{"compound": "CuLa2Pd6", "space_group": "Fm-3m", "method": "r²SCAN", "heat of formation [eV/atom]": -0.69}
{"compound": "GeS2", "space_group": "P21/c", "system": "Ga dopant on a Ge site", "method": "r2SCAN+rVV10, against HSE06's band edges", "remark": "relaxed again to a c axis 15% shorter than its try's", "deepest defect transition level, from the nearer of the VBM and CBM [eV]": 0.98, "acceptor ionisation energy (EA − EV) [eV]": 0.98}
{"compound": "MnCo4Al5", "space_group": "R-3m", "system": "(11-23) surface", "method": "r²SCAN", "surface energy γ [J/m2]": 2.18}
{"compound": "In15IrMo8O48", "space_group": "Fmm2", "method": "r2SCANh", "calculated density [g cm⁻³]": 6.59}
{"compound": "Al2CaO4", "space_group": "P21/m", "method": "derived from the study of a defect (r2SCAN, against HSE06's band edges), and from the study of self-trapping (r2SCAN, with the carrier's self-interaction removed)", "reaction energy for replacement of a hole by a proton [eV]": -0.83}
{"compound": "Ga2Mg2S3Te2", "space_group": "P-3m1", "method": "r2SCAN+rVV10", "shear elastic modulus [GPa]": 23, "Young's modulus [GPa]": 57}
{"compound": "C5TaTi2W2", "space_group": "P63/mmc", "method": "r²SCAN", "atomic volume [Å3/atom]": 10.4}
{"compound": "Mo2O8Ta", "space_group": "Cm", "method": "r2SCAN+U+rVV10", "atomic volume [Å3/atom]": 14.3}
{"compound": "O2Ti", "space_group": "I4/m", "method": "r²SCAN", "heat of formation [eV/atom]": -3.28, "experiment": "O2Ti (O2Ti type): formation enthalpy -945 kJ/mol"}
{"compound": "FeO4Ta", "space_group": "I41md", "method": "r2SCAN+U", "largest atom-resolved magnetic moment [μB]": 4.00, "spontaneous magnetization [T]": 0.00, "E(lowest non-FM order) − E(FM) [meV per magnetic atom]": -86, "experiment": "FeO4Ta (P42/mnm): ordered moment 2.96 μB (for Fe, 77 K)"}
{"compound": "Rb5Gd2Sc3O10", "space_group": "Cmcm", "method": "r2SCAN+rVV10", "largest atom-resolved magnetic moment [μB]": 6.84}
{"compound": "Ba4RuO5", "space_group": "Immm", "method": "r²SCAN", "atomic volume [Å3/atom]": 19.1}
{"compound": "NbPt3", "space_group": "Pmmn", "method": "r²SCAN", "net magnetization [μB/atom]": 0.00}
{"compound": "AgH4O4Rb", "space_group": "C2/m", "method": "r2SCAN+rVV10", "theoretical energy gap [eV]": 1.92}
{"compound": "B2O6S", "space_group": "Ibam", "method": "r2SCAN+rVV10", "atomic volume [Å3/atom]": 9.5}
{"compound": "O4SrTm2", "space_group": "Cmcm", "system": "H interstitial", "method": "the study of a defect (r2SCAN, against HSE06's band edges)", "E_f(defect) at EF = (EV + EC)/2 for the most favorable chemical potentials [eV]": 0.23}
{"compound": "C2O2Ti3", "space_group": "R-3m", "method": "r²SCAN", "heat of formation [eV/atom]": -1.88}
{"compound": "TlScHf2N2", "space_group": "P63/mmc", "method": "LDA", "calculated density [g cm⁻³]": 12.16, "ΔE vs. competing phases [meV atom⁻¹]": 14, "total density of states (TDOS) at EF [per eV per atom]": 0.37}
{"compound": "NaPaO3", "space_group": "Pnma", "system": "(001) surface", "method": "r²SCAN", "surface energy γ [J/m2]": 1.08}
{"compound": "NaYZn(SO4)3", "space_group": "R3c", "method": "r²SCAN", "heat of formation [eV/atom]": -1.99}
{"compound": "Zn2Sn3Ta2O13", "space_group": "P-1", "method": "r²SCAN", "K0 [GPa]": 184}
{"compound": "Ir2MgO8Rh", "space_group": "Immm", "method": "r²SCAN", "atomic volume [Å3/atom]": 10.6}
{"compound": "GaN3Ni12Zn3", "space_group": "R-3m", "method": "r²SCAN", "heat of formation [eV/atom]": -0.18}
{"compound": "Be2CaP2", "space_group": "P-3m1", "method": "an optimally tuned hybrid", "theoretical energy gap [eV]": 1.54}
{"compound": "BiGaHf2O16Ti4(010) slab", "space_group": "P-1", "method": "r2SCAN+rVV10", "E_vac − E_CBM (semilocal DFT) [eV]": 5.59, "semilocal ionization energy [eV]": 8.07}
{"compound": "BiK2NbO6", "space_group": "Fm-3m", "method": "r²SCAN", "atomic volume [Å3/atom]": 13.6}
{"compound": "Bi2N3Sc4", "space_group": "P-3m1", "method": "r²SCAN", "K0 [GPa]": 64}
{"compound": "MgSbScTe", "space_group": "P4/mmm", "method": "r²SCAN", "atomic volume [Å3/atom]": 26.0}
{"compound": "IrAs2", "space_group": "Fdd2", "system": "temperature: 300, doping: 20", "method": "r2SCAN with spin-orbit coupling", "n-type conductivity mass at 300 K and a doping level of 10²⁰ cm⁻³ [m₀]": 1.06, "n-type PF_max (300 K, τ = 10 fs) [μW/(cm K²)]": 9.8, "best-axis power factor S²σ at optimal electron doping at 300 K for a relaxation time of 10 fs [μW/(cm K²)]": 13.9, "hole conductivity effective mass m*c (p = 10²⁰ cm⁻³, T = 300 K) [m₀]": 0.66, "p-type power factor maximised over carrier concentration at 300 K for a 10 fs scattering time [μW/(cm K²)]": 25.0, "maximum p-type power factor along the best axis at 300 K (τ = 10 fs) [μW/(cm K²)]": 27.1}
{"compound": "Hg4O25Ta4Ti6", "space_group": "P-1", "system": "neutral O vacancy, oxygen-rich environment", "method": "r2SCAN+U", "formation energy [eV]": 0.33}
{"compound": "La13Nd6O28", "space_group": "R-3m", "method": "r²SCAN", "calculated density [g cm⁻³]": 6.80, "ΔE vs. competing phases [meV atom⁻¹]": 18, "total density of states (TDOS) at EF [per eV per atom]": 0.05}
{"compound": "Ta6Ni30Cu6TlTe6", "space_group": "Cmmm", "method": "r2SCAN+rVV10", "calculated density [g cm⁻³]": 9.58, "atomisation energy per atom [eV/atom]": 5.10, "total density of states (TDOS) at EF [per eV per atom]": 0.273}